Computed values

We ran G0W0 from r2SCAN on rhombohedral MoSi2N4 (R3m, #160) and found that its onset energy of fast electron-initiated impact ionization (G0W0) is 6.4 eV, its G0W0 onset of fast hole-initiated impact ionisation is 6.2 eV, its G0W0 electron lifetime at 15 eV above the CBM is 0.98 fs and its calculated G₀W₀ QP energy gap taken as input to the ionization rates is 2.54 eV. In experiments on MoSi2N4 (P-6m2), the band gap is 1.94 eV (film, 2D layer grown by CVD).
We ran G0W0 from r2SCAN on Mg4TiN4 (P-1) and found that its onset energy of fast electron-initiated impact ionization (G0W0) is 6.9 eV, its G0W0 onset of fast hole-initiated impact ionisation is 12.3 eV, its G0W0 electron lifetime at 15 eV above the CBM is 0.75 fs and its calculated G₀W₀ QP energy gap taken as input to the ionization rates is 3.06 eV.